According to optB88-vdW//rev-vdW-DF2, the surface step cod* → cyclo[CCH2CH2CHCHCH2CH2CH]* + H* on Ir(100) (cod: 1,5-cyclooctadiene) (remark: the same calculation in rev-vdW-DF2 missed its lab check) has a forward barrier Ea,fwd, referenced to the adsorbed reactant of 0.60 eV and an apparent activation barrier, referenced to the gas-phase reactant of -2.12 eV.

At the RPBE//rev-vdW-DF2 level, H2O* → OH* + H* on EtCp-precovered Rh(111) (1.9 EtCp/nm²) (periodic surface cell of 1.57 square nanometres) shows a forward barrier Ea,fwd, referenced to the adsorbed reactant of 1.03 eV, an Ea,rev (from separately adsorbed products) of 0.73 eV and an apparent activation barrier, referenced to the gas-phase reactant of 0.94 eV.